Calculated properties

formula & symmetry & method & remark & V/N [Å³/atom] \\
\hline
PbCaFeTaO$_{6}$ & F$\bar{4}$3m & GGA-PBE & doubtful & 12 \\